Calculated properties

H2O adsorbed on Ru(0001) precovered with 6.9 CH3 per nm², 1.02 nm² cell
functional: rev-vdW-DF2
shortest O-Ru distance (adsorbate O, surface Ru): 2.35 Å
r(O–H) within the adsorbate: 0.98 Å

TaI<sub>5</sub>(ads) → TaI<sub>4</sub>(ads) + I(ads) on TaSi<sub>2</sub>(10-12) (Si termination, Si precoverage 11.8 nm⁻²), slab cell with a surface area of 1.53 nm²
functional: RPBE//rev-vdW-DF2
remark: the saddle has no imaginary mode on a rigid slab; the clean surface was searched harder than the layer; the clean surface's value is doubtful; the top lies below the separated reactants or products
E<sub>TS</sub>(covered) − E<sub>TS</sub>(clean), both relative to the gas phase: 0.63 eV

amorphous phase of In-Ga-Zn-O with 3:2:1 cation stoichiometry, O atom (bonded to 2 In, 1 Ga and 1 Zn; 3.29 Å from the defect) at an O vacancy (charge 0; the missing O was bonded to 1 In, 2 Ga and 1 Zn; nearest metals In at 1.6 Å, Ga at 1.6 Å, Ga at 2.7 Å, Zn at 3.1 Å and Ga at 3.2 Å)
functional: LAK on r2SCAN geometries
remark: such values missed their lab check; a learned potential made the glass; the structure isn't a minimum in HSE06
C_Q (e²qQ/h) of ¹⁷O: 3.70 MHz

amorphous GaZnO_x (Ga/Zn = 1/1), O atom (bonded to 2 Ga and 1 Zn at 1.84 to 1.98 Å), undefected host, quenched structure no. 7
functional: r²SCAN
remark: such values missed their lab check; a learned potential made the glass
C_Q (e²qQ/h) of ¹⁷O: 4.84 MHz
asymmetry η<sub>Q</sub> of the quadrupole coupling tensor: 0.83

monoclinic ZrO2 (P21/c), Hf on Zr's site next to interstitial O, charge -2, atom: Zr with 8 O at 2.07 to 2.40 Å, 2.1 Å from the defect
functional: r²SCAN
ground-state partial charge on zirconium from Bader analysis: 2.63 e
change in Zr Bader charge relative to the perfect crystal: -0.03 e

bare Si(100), with buckled dimers (p(2×2)), C atom (bonded to 3 H and Si; one of 3 alike) of intact adsorbed SiMe3(OMe), coverage 0.85 per nm²
functional: r2SCAN ΔSCF on r2SCAN+rVV10 geometries
remark: not checked against measurements; at best metastable, as a reacted form is lower
shift of the C 1s binding energy relative to C bonded to 3 H and Si in gaseous SiMe3(OMe): -0.16 eV

amorphous phase of In-Ga-Zn-O with 1:3:6 cation stoichiometry, In atom (bonded to 5 O; 3.62 Å from the defect) at an O vacancy (charge +2; the missing O was bonded to 1 Ga and 2 Zn; nearest metals Zn at 2.3 Å, Zn at 2.4 Å, Ga at 2.5 Å, Zn at 2.9 Å and Ga at 3.0 Å)
functional: r²SCAN
remark: such values missed their lab check, which had only other elements; a learned potential made the glass
quadrupole coupling constant C_Q of ¹¹⁵In: 174 MHz
asymmetry η<sub>Q</sub> of the quadrupole coupling tensor: 0.84

orthorhombic TiSi<sub>2</sub> (Fddd), random distribution of Ta on the Ti sublattice, c = 6.2/100 per lattice site, or 19% relative to Ti sites only
functional: PBEsol
atomic RMSD from ideal lattice sites: 0.02 Å
maximum principal strain relative to the perfect crystal at equal volume, in any cell, ±2 percentage points: 0.1 %

tetragonal Ta (P4<sub>2</sub>/mnm), diffusion of interstitial Ir
functional: r²SCAN
Bader charge on Ir in the most stable configuration: -2.10 e
local magnetic moment on Ir in the most stable configuration: 0 Bohr magnetons
ΔV<sub>rel</sub> (ground state): 20.1 Å3
closest Ir-Ta contact in the lowest-energy structure: 2.35 Å

zircon-type HfSiO<sub>4</sub>, Si<sub>Hf</sub>-v<sub>O</sub> pair, charge +1, spin 1/2, about Cs symmetry, nucleus: O with 1 Si at 1.59 Å and 1 Hf at 2.00 Å, 3.51 Å from the atom with the most spin, mean of 2 alike
functional: HSE06
remark: this charge is never the stable one
atomic p spin population ρ<sub>p</sub> (PAW sphere): 0.006 electrons

cyclo[CCH(O)CH<sub>2</sub>CH<sub>2</sub>CCHCH<sub>2</sub>CH<sub>2</sub>]* + O* → cyclo[CCCH<sub>2</sub>CH<sub>2</sub>CCH(O)CH<sub>2</sub>CH<sub>2</sub>]* + OH* on Ir(100)
functional: optB88-vdW//rev-vdW-DF2
remark: the same calculation in rev-vdW-DF2 missed its lab check
activation energy E<sub>a</sub> (reference: reactants adsorbed separately): 1.16 eV

As-site Ga near the Al<sub>2</sub>O<sub>3</sub>/GaAs(001) interface with arsenic-terminated GaAs, 6.5 Å into the GaAs from interface 2, the lower As-terminated (001) face of GaAs against Al2O3, at a site bonded to 4 Ga, Fermi level at the VBM of GaAs, against α-Ga and grey As
functional: r²SCAN
remark: one site in one model; not converged with the cell's size; not checked against measurements
ΔE<sub>f</sub>, charge state +1: 2.84 eV
ΔE<sub>f</sub>, charge state 0: 2.26 eV

PtSe<sub>2</sub>-supported ZrSSe layer (Se-Zr-S upward) in AbC AcB registry, registry given bottom first, anions in caps, strained to a shared lattice constant a
functional: optB86b-vdW
remark: not checked against measurements; sensitive to the choice of valence shells
distance from the top atomic plane of the lower layer to the bottom atomic plane of the upper layer: 3.031 Å

GaAlAs2 (P-4m2) with Si on 12.5% of the Al sites (1.4×10²¹ cm⁻³), ordered alloy, periodic array of neutral dopants, at the undoped r2SCAN lattice, no spin-orbit coupling
functional: LAK on r2SCAN geometries
remark: the same calculation in HSE06 missed its lab check
calculated host band gap change from the same number of free electrons alone (jellium countercharge, no dopant atoms): -0.005 eV

amorphous Si3N4 with 4.3 NH2 and 4.3 NH per nm², etch step (*N)3Si(NH2) + HF(g) → (*N)2SiF(NH2) + *NH (HF breaking the Si-N back bond), at the Si that starts bonded to N at 1.73, N at 1.73, N at 1.79 and N at 1.79 Å, whose 1.79 Å bond breaks, 1.16 nm² cell
functional: RPBE//r2SCAN+rVV10
remark: r2SCAN+rVV10 missed its lab check on barriers; a higher saddle may lie on the way; its edge-sharing tetrahedra may be unusually reactive; one patch of a glass that a learned potential made; one site of one small amorphous model; the product has a lower form; the surface is metastable, as it has a lower form
reverse activation energy: 1.77 eV

missing As atom near the interface of Al<sub>2</sub>O<sub>3</sub> on In<sub>0.5</sub>Ga<sub>0.5</sub>As(001) terminated by cations, IF 1, upper cation-terminated (001) In<sub>0.5</sub>Ga<sub>0.5</sub>As face against Al<sub>2</sub>O<sub>3</sub>, depth 4.9 Å in In<sub>0.5</sub>Ga<sub>0.5</sub>As, NN: 2 Ga, 2 In
functional: HSE06
remark: one site in one model
total spin magnetization in charge state +1: 0.00 Bohr magnetons
nearest In–In spacing across the vacancy for q = +1: 3.06 Å

O vacancy with added H and OH near the interface of SiO2 on Si(001) (model 3), 0.4 Å into the a-SiO<sub>2</sub> from interface 1
functional: r²SCAN
remark: one site in one model; one charge is only metastable; a lower structure may be missing; its depth differs with its charge; the same calculation in HSE06 missed its lab check
defect level (+2/0) above E<sub>V</sub> of silicon: -0.77 eV

Hf(N(CH3)2)2(NH2)Cp adsorbed on Hf/N-terminated HfN(100)
functional: rev-vdW-DF2
length of the longest C-C bond within the adsorbed species: 1.42 Å

4-atom Nb cluster on the bare GaAs(110) surface, most stable configuration found, no reaction with the surface
functional: rev-vdW-DF2
remark: the same calculation in r2SCAN+rVV10 missed its lab check; a much lower form counts as reacted only by a slightly stretched bond; a larger cell may hold a lower, longer shape; rests on an intact structure that is metastable against reacting with the surface; the program warned about an electronic state; a cluster reacted with the surface in this method; the flat form isn't level
binding energy per atom relative to free atoms (positive = bound): 5.82 eV

reaction Pt(CH2CHCH2)2* → Pt(CH2CHCH2)* + CH2CHCH2* on Si-terminated PtSi(011) (axes b < a < c) precovered with 15.8 Si per nm², slab cell with a surface area of 1.58 nm²
functional: harmonic transition-state theory on r2SCAN+rVV10//rev-vdW-DF2
remark: the same calculation in rev-vdW-DF2 missed its lab check on clean surfaces' barriers; the surface itself rearranges; the barrier may be far too high, as the path may not begin at the reactant's lowest pose; the search may have missed a lower arrangement of the layer; may be too fast, as any rise to the separated fragments isn't counted
200 °C forward rate constant, log10(k/s⁻¹): 2.7
300 °C forward rate constant, log10(k/s⁻¹): 4.4
400 °C forward rate constant, log10(k/s⁻¹): 5.5

Zr_Mg + V_Mg co-doped rocksalt MgO (2 and 2 per 16 f.u.), lowest-energy configuration found, zero stress, space group C2/m, pseudocubic axes with a ≤ b ≤ c
functional: r2SCAN+rVV10
remark: not checked against measurements
unit-cell dimension a: 4.158 Å
cell length b: 4.286 Å
unit cell parameter c: 4.286 Å
unit-cell volume per formula unit (V/Z): 19.09 Å3
maximum absolute deviation of the lattice angles α, β, γ from 90°: 0.6 °

2H-MoS<sub>2</sub>, Ta<sub>Mo</sub>-v<sub>S</sub> pair, 2H stacking, cell parameters taken from experiment, defect charge -1
functional: r²SCAN
remark: the vacancy's electrons may be shared out unevenly
mean Bader charge on 2 Mo atoms at 2.5 Å from the defect centre: 1.01 e
mean Bader charge on 2 S atoms at 2.5 Å from the defect centre: -0.74 e
net atomic charge from Bader analysis for one S atom 2.6 Å from the center of the defect: -0.75 e
mean Bader charge on 2 S atoms at 3.3 Å from the defect centre: -0.66 e
mean Bader charge on 2 Mo atoms at 3.4 Å from the defect centre: 1.21 e
mean Bader charge on 2 S atoms at 3.4 Å from the defect centre: -0.71 e

the gas-phase ligand exchange HfI4 + SiH2Cl2 → HfHI3 + SiHCl2I
functional: CCSD(T)//ωB97X-D3(BJ)
remark: not checked against measurements
heat of reaction ΔH at 298 K: 121.8 kJ/mol

orthorhombic ZrSi<sub>2</sub> (Cmcm), Au impurity, rich limits from the elemental reference phases or the onset of spontaneous vacancy formation, neglecting secondary compound phases
functional: optB86b-vdW on r2SCAN geometries
remark: the same calculation in r2SCAN missed its lab check
Q (V_Zr mechanism, equilibrium, Zr-rich, from the most stable site): 11.94 eV
equilibrium E<sub>a</sub> for Si-vacancy-assisted diffusion from the ground-state site, Zr-rich: 1.48 eV
equilibrium E<sub>a</sub> for Zr-vacancy-assisted diffusion from the ground-state site, Si-rich: 6.92 eV
Q (V_Si mechanism, equilibrium, Si-rich, from the most stable site): 2.48 eV

In_Si defect near the interface between amorphous SiO<sub>2</sub> and the amorphous InGaZnO<sub>4</sub> beneath it, distance to interface 1 = 1.4 Å, in a-SiO<sub>2</sub>, O coordination number 4
functional: HSE06
remark: one site in one model; this method missed its lab check
E<sub>t</sub> − E<sub>v</sub> (0/-1), a-SiO<sub>2</sub>: 1.15 eV
conduction band minimum of amorphous SiO<sub>2</sub> minus the (0/-1) charge transition level: 6.32 eV

clean rutile TiO<sub>2</sub> (110) surface, ordered monolayer of the thiol C11H25NS (R-SH → RS* + H*, R = 11-aminoundecyl, H* on a surface anion), surface density 2.61 molecules per nm², 1 in each cell
functional: optB88-vdW on rev-vdW-DF2 geometries
remark: this kind of calculation missed its lab check; sensitive to the slab's thickness; such changes were mostly too negative
work function shift relative to the uncoated surface, from the vacuum potential step in the absence of band bending: -1.43 eV

beta-Ga<sub>2</sub>O<sub>3</sub>, Fe<sub>Ga</sub>-Hf<sub>Ga</sub> pair, charge +1, spin 5/2, on the Ga site with 6 O at a mean 2.00 Å and the Ga site with 6 O at a mean 2.00 Å, about C1 symmetry, nucleus: Fe with 6 O at 1.92 to 2.18 Å, part of the defect and with the most spin
functional: r2SCAN on HSE06 geometries
spin density integrated over the atom's Voronoi cell: 4.193 electrons

rutile SnO<sub>2</sub> (P4<sub>2</sub>/mnm), Zn<sub>Sn</sub>-H<sub>i</sub> pair, charge -1, C1 symmetry, local vibrational mode: the highest of 2, mainly a stretch of O-H
functional: r²SCAN
remark: rough, as the stretch pulls hard on its neighbours
Δω<sub>harm</sub> (H→D at the defect): -927.3 cm-1
H/D wavenumber ratio in the harmonic approximation on deuteration of the defect: 1.374
Δω<sub>harm</sub> (¹⁶O → ¹⁸O at an O site 0.98 Å from the defect H): -11.1 cm-1

aqueous complex formation ([Cu(H<sub>2</sub>O)<sub>6</sub>]^2+ + C<sub>8</sub>H<sub>4</sub>O<sub>4</sub>^2- = [Cu(C<sub>8</sub>H<sub>4</sub>O<sub>4</sub>)(H<sub>2</sub>O)<sub>5</sub>] + H<sub>2</sub>O), ligand, in any protonation state: phthalate
functional: LC-ωPBE-D3(BJ)/SMD//B3LYP-D4 with no outer waters
remark: the same calculation in ωB97M-V/SMD missed its lab check; the method's mean absolute error on like measurements is 10.4 log units
log stability constant (log₁₀ K) at 25 °C: 13.6

bare Al(111), C atom (bonded to 2 H, O and C; one of 4 alike) of intact adsorbed Si(OEt)4, coverage 0.91 per nm²
functional: r2SCAN ΔSCF on r2SCAN+rVV10 geometries
remark: not checked against measurements
initial-state part of the C 1s shift (relative to C bonded to 2 H, O and C in gaseous Si(OEt)4, after adding the adsorbate-free surface's work function): 1.38 eV

amorphous As<sub>2</sub>Se<sub>3</sub> network, reaction Se-Se + H2 → Se-H + H-Se of one molecule with one Se-Se bond, at one 2.36 Å bond picked as typical, with the attacked Se bonded to 1 Se and 1 As, and the leaving Se to 1 Se and 1 As at an angle of 97° to the bond, before the molecule comes
functional: r2SCAN+rVV10
remark: a learned potential made the glass
q<sub>Bader</sub>(attacked Se): -0.17 e
Bader charge on the leaving Se atom: -0.19 e

amorphous InZnO_x (In/Zn = 1/3), Zn atom (with a share of the trapped electrons; neighbours O at 1.98, 1.98 and 2.00 Å; nearest metal In at 2.82 Å; 3.89 Å from the defect) at interstitial H (charge -1; as a hydroxyl; nearest metals Zn at 2.4 Å, Zn at 2.7 Å, Zn at 2.7 Å, In at 2.8 Å and In at 2.9 Å)
functional: r2SCAN ΔSCF
remark: not checked against measurements; a learned potential made the glass; it may ionize in a larger cell; metals trap two of the electrons, and in HSE06 such forms are almost never as stable as charge +1; includes a lasting rearrangement of the glass; without the cell's charged background, about 0.2 eV higher per unit of positive charge
Zn 2p XPS binding energy shift vs. the mean over Zn atoms in the defect-free film: -0.22 eV